Formula	Space group	Method	Enthalpy of formation [eV per atom]
MgVReO7	R3	r2SCAN+U	-2.25
CsIrSe2	P63/mmc	PBE	-0.58
Rb2TlLuF6	P21	HSE06	-3.17
GdIr6B3	Pm	r²SCAN	-0.35
Zn2In2S5	P63mc	r2SCAN+rVV10	-0.78
Hf9B2C8	R-3m	r²SCAN	-1.06
LiVMoCl6	P312	r2SCAN+U+rVV10	-1.50
SrAl2ThO6	I4/mmm	r²SCAN	-3.55